Compound  Symmetry  Case  Functional  Result
In2CdSiAs4  I-42m  substitutional Ag on the Cd site  the study of a defect (r2SCAN+rVV10, against HSE06's band edges)  defect formation energy at mid-gap under the most favorable growth conditions 0.68 eV
AgIn2AsS2  I-4m2  interstitial F  the study of a defect (r2SCAN+rVV10, against HSE06's band edges)  defect formation energy at mid-gap under the most favorable growth conditions 1.09 eV; interstitial formation energy at mid-gap (elemental reference) -2.46 eV